First-principles data

r²SCAN predicts that orthorhombic Ca2Si (Pnma) has a density of 2.18 g/cm3, a formation energy with respect to competing phases of -43 meV/atom and an E$_{coh}$ per atom of 3.49 eV per atom. In the lab, it shows a density of 2.17 g/cm³ (PbCl2 type).
r²SCAN gives Ta8SeS (P21/m) a density of 14.26 g/cm3, a formation energy with respect to competing phases of 98 meV/atom, an E$_{coh}$ per atom of 7.20 eV per atom and a density of states at the Fermi energy of 0.63 per eV per atom.